Computed values

* Al2PAs in P3m1, In substitutional on Al (next to 3 As and 1 P), on 1 of 18 sublattice sites: rSCAN (remark: doubtful: it includes the strain energy of another functional's geometry) substitution energy 0.81 eV
* Ga3AlAs3Sb in P3m1, Sn substitutional on Ga (site 3 of 3), on 1 of 12 sublattice sites: PET-OMAD-S (machine-learned potential) substitution energy 0.69 eV
* LiAlS2 in R3m, Mg substitutional on Al, on 1 of 7 sublattice sites: PET-OMat-S (machine-learned potential) substitution energy 0.21 eV
* YSc2N3 in P-3m1, Ge substituting for N (next to 3 Sc and 3 Y), 1 in 12: PBEsol substitution energy 6.34 eV
* In in Im-3m, Hg substituting for In, 1 in 32: PBE (remark: doubtful) substitution energy -0.15 eV
* chalcopyrite CdGeP2 in I-42d, In substitutional on Cd, on 1 of 8 sublattice sites: PBEsol substitution energy 0.61 eV
* Al4PAs2Sb in R3m, Ge substitutional on Sb, on 1 of 4 sublattice sites: PBE (remark: doubtful: it includes the strain energy of another functional's geometry) substitution energy 0.34 eV
* In2GaAl2P5 in Cm, Si substitutional on P (site 3 of 5), on 1 of 15 sublattice sites: MACE-MPA-0 (machine-learned potential) substitution energy 1.20 eV
* Sr6GaN5 in P63/mcm, C substitutional on N (3-fold site), on 1 of 10 sublattice sites: PBEsol (remark: doubtful: it includes the strain energy of another functional's geometry) substitution energy 3.34 eV
* WCuAl4 in Cmme, Ni substitutional on Cu, on 1 of 6 sublattice sites: optB86b-vdW (remark: doubtful: it includes the strain energy of another functional's geometry) substitution energy -0.98 eV
* B1 LiCl, Zn substitutional on Li, on 1 of 27 sublattice sites: PBEsol substitution energy 3.94 eV
* Mg2ZnO3 in P3m1, Al substituting for Zn (site 1 of 2), 1 in 6: revPBE (remark: doubtful: it includes the strain energy of another functional's geometry) substitution energy -2.02 eV
* Lu2TaNbO8 in P2, Br substituting for O (site 1 of 4), 1 in 16: r2SCAN substitution energy 6.38 eV
* HfMoC in P31m, B substituting for C (site 1 of 2), 1 in 9: PET-OMat-S (machine-learned potential) substitution energy 0.63 eV
* Mg2HfSiAs4 in I-4, Ga substitutional on Si, on 1 of 4 sublattice sites: PBEsol substitution energy 0.67 eV
* Ga4AlAs5 in R3m, Si substituting for Ga (site 4 of 4), 1 in 16: LDA (remark: doubtful: it includes the strain energy of another functional's geometry) substitution energy 1.29 eV